First-principles data

## cubic diamond (C), sulfur-vacancy complex (V_{C}–S_{C}), total magnetic moment 1 μB for q = -1 and 0 μB for q = -2
HISS results
remark: such values missed their lab check
E_rel (q = -1, from the q = -2 geometry): 0.24 eV
dimensionless Huang–Rhys coupling constant S for the defect relaxing in charge state -1 from its charge -2 geometry: 3.7
1D effective phonon energy ħΩ, charge -1, -1/-2 CCD: 63 meV
E_rel (q = -2, from the q = -1 geometry): 0.20 eV
dimensionless Huang–Rhys coupling constant S for the defect relaxing in charge state -2 from its charge -1 geometry: 3.6
1D effective phonon energy ħΩ, charge -2, -1/-2 CCD: 57 meV

## 4H-SiC, hydrogen–silicon defect pair (Hᵢ–Si_{C}), C k-site, spin moment 0 μB at q = +1, 1 μB at q = 0, not the ground-state structure at q = 0 but a metastable one
HISS results
remark: one charge is never the lowest (negative U); such values missed their lab check
E_rel (q = +1, from the q = 0 geometry): 0.84 eV
dimensionless Huang–Rhys coupling constant S for the defect relaxing in charge state +1 from its charge 0 geometry: 12
1D effective phonon energy ħΩ, charge +1, +1/0 CCD: 70 meV
E_rel (q = 0, from the q = +1 geometry): 0.79 eV
dimensionless Huang–Rhys coupling constant S for the defect relaxing in charge state 0 from its charge +1 geometry: 11
1D effective phonon energy ħΩ, charge 0, +1/0 CCD: 68 meV

## diamond cubic Si, iron–gallium defect pair (Feᵢ–Ga_{Si}), total magnetic moment 4 μB for q = +1 and 3 μB for q = 0
DFT (r2SCAN) results
remark: such values missed their lab check
E_rel (q = +1, from the q = 0 geometry): 0.06 eV
dimensionless Huang–Rhys coupling constant S for the defect relaxing in charge state +1 from its charge 0 geometry: 3.4
1D effective phonon energy ħΩ, charge +1, +1/0 CCD: 17 meV
E_rel (q = 0, from the q = +1 geometry): 0.07 eV
dimensionless Huang–Rhys coupling constant S for the defect relaxing in charge state 0 from its charge +1 geometry: 3.9
1D effective phonon energy ħΩ, charge 0, +1/0 CCD: 18 meV

## beta-Ga₂O₃ in No. 12, vacancy–hafnium defect pair (V_{Ga}–Hf_{Ga}), 4-fold O-coordinated Ga site (mean distance 1.84 Å) and 4-fold O-coordinated Ga site (mean distance 1.84 Å), total magnetic moment 2 μB for q = 0 and 1 μB for q = -1
DFT (r2SCAN) results
remark: it has rearranged away from the named sites; one charge is never the lowest (negative U); from an extrapolated curve; such values missed their lab check
E_rel (q = 0, from the q = -1 geometry): 0.98 eV
dimensionless Huang–Rhys coupling constant S for the defect relaxing in charge state 0 from its charge -1 geometry: 25

## ordered Hf₀.₅Zr₀.₅O₂ in No. 7, vacancy–gallium defect pair (V_{O}–Ga_{Hf}), 2Hf+1Zr-coordinated O site (mean 2.11 Å), net spin polarization 0 μB in the +1 charge state and 1 μB in the 0 charge state, +1 state taken in its metastable configuration
DD-r2SCAN results
remark: one charge is never the lowest (negative U); such values missed their lab check
E_rel (q = +1, from the q = 0 geometry): 1.52 eV
dimensionless Huang–Rhys coupling constant S for the defect relaxing in charge state +1 from its charge 0 geometry: 47
1D effective phonon energy ħΩ, charge +1, +1/0 CCD: 28 meV
E_rel (q = 0, from the q = +1 geometry): 1.20 eV
dimensionless Huang–Rhys coupling constant S for the defect relaxing in charge state 0 from its charge +1 geometry: 40
1D effective phonon energy ħΩ, charge 0, +1/0 CCD: 25 meV

## w-AlN, vacancy–zinc defect pair (V_{Al}–Zn_{Al}), total magnetic moment 2 μB for q = 0 and 3 μB for q = -1
DFT (r2SCAN) results
remark: the spin is unsure; may be a broken-symmetry spin state; such values missed their lab check
E_rel (q = 0, from the q = -1 geometry): 0.40 eV
dimensionless Huang–Rhys coupling constant S for the defect relaxing in charge state 0 from its charge -1 geometry: 5.8
1D effective phonon energy ħΩ, charge 0, 0/-1 CCD: 51 meV
E_rel (q = -1, from the q = 0 geometry): 0.41 eV
dimensionless Huang–Rhys coupling constant S for the defect relaxing in charge state -1 from its charge 0 geometry: 5.9
1D effective phonon energy ħΩ, charge -1, 0/-1 CCD: 51 meV

## m-HfO₂, nitrogen–titanium defect pair (Nᵢ–Ti_{Hf}), total magnetic moment 1 μB for q = +2 and 0 μB for q = +1
hybrid DFT (HSE06) results
remark: a lower electronic state was found; such values missed their lab check
E_rel (q = +2, from the q = +1 geometry): 1.80 eV
dimensionless Huang–Rhys coupling constant S for the defect relaxing in charge state +2 from its charge +1 geometry: 41
1D effective phonon energy ħΩ, charge +2, +2/+1 CCD: 40 meV
E_rel (q = +1, from the q = +2 geometry): 2.30 eV
dimensionless Huang–Rhys coupling constant S for the defect relaxing in charge state +1 from its charge +2 geometry: 36
1D effective phonon energy ħΩ, charge +1, +2/+1 CCD: 61 meV

## alpha-quartz SiO₂, hydrogen–phosphorus defect pair (Hᵢ–P_{Si}), net magnetization 1 μB (q = -1), 0 μB (q = -2), metastable geometry for q = -1
HISS results
remark: one charge is never the lowest (negative U); the pair isn't bound at some charges; such values missed their lab check
E_rel (q = -1, from the q = -2 geometry): 1.73 eV
dimensionless Huang–Rhys coupling constant S for the defect relaxing in charge state -1 from its charge -2 geometry: 54
1D effective phonon energy ħΩ, charge -1, -1/-2 CCD: 27 meV
E_rel (q = -2, from the q = -1 geometry): 1.95 eV
dimensionless Huang–Rhys coupling constant S for the defect relaxing in charge state -2 from its charge -1 geometry: 53
1D effective phonon energy ħΩ, charge -2, -1/-2 CCD: 32 meV

## beta-Si3N4 in P63/m, Mg on Si's site next to Si on N's site, on the N site with 3 Si neighbours at a mean 1.73 Å, net spin 1 μB at charge +2 and 0 μB at charge +1, in a metastable form at charge +2
DFT (r2SCAN) results
remark: such values missed their lab check
E_rel (q = +2, from the q = +1 geometry): 1.06 eV
dimensionless Huang–Rhys coupling constant S for the defect relaxing in charge state +2 from its charge +1 geometry: 17
1D effective phonon energy ħΩ, charge +2, +2/+1 CCD: 54 meV
E_rel (q = +1, from the q = +2 geometry): 1.17 eV
dimensionless Huang–Rhys coupling constant S for the defect relaxing in charge state +1 from its charge +2 geometry: 21
1D effective phonon energy ħΩ, charge +1, +2/+1 CCD: 50 meV

## alpha-Al2O3 in R-3c, Tc on Al's site, net spin 2 μB at charge +2 and 3 μB at charge +1
DFT (r2SCAN) results
remark: such values missed their lab check
E_rel (q = +2, from the q = +1 geometry): 0.92 eV
dimensionless Huang–Rhys coupling constant S for the defect relaxing in charge state +2 from its charge +1 geometry: 11
1D effective phonon energy ħΩ, charge +2, +2/+1 CCD: 70 meV
E_rel (q = +1, from the q = +2 geometry): 1.05 eV
dimensionless Huang–Rhys coupling constant S for the defect relaxing in charge state +1 from its charge +2 geometry: 12
1D effective phonon energy ħΩ, charge +1, +2/+1 CCD: 75 meV

## wurtzite GaN in No. 186, vacancy–aluminum defect pair (V_{Ga}–Al_{Ga}), total magnetic moment 2 μB for q = -1 and 1 μB for q = -2
DFT (r2SCAN) results
remark: such values missed their lab check
E_rel (q = -1, from the q = -2 geometry): 0.35 eV
dimensionless Huang–Rhys coupling constant S for the defect relaxing in charge state -1 from its charge -2 geometry: 7.6
1D effective phonon energy ħΩ, charge -1, -1/-2 CCD: 34 meV
E_rel (q = -2, from the q = -1 geometry): 0.36 eV
dimensionless Huang–Rhys coupling constant S for the defect relaxing in charge state -2 from its charge -1 geometry: 7.4
1D effective phonon energy ħΩ, charge -2, -1/-2 CCD: 38 meV

## InGaZnO₄ in No. 10, tungsten–tin defect pair (W_{In}–Sn_{In}), ordered cation sublattice, on the In site of 6 O neighbours (2.19 Å mean bond length) and the In site of 6 O neighbours (2.19 Å mean bond length), net spin 1 μB at +3, 2 μB at +2, in a metastable state at +2
hybrid DFT (HSE06) results
remark: the pair isn't bound at some charges; from an extrapolated curve; such values missed their lab check
E_rel (q = +2, from the q = +3 geometry): 0.99 eV
dimensionless Huang–Rhys coupling constant S for the defect relaxing in charge state +2 from its charge +3 geometry: 22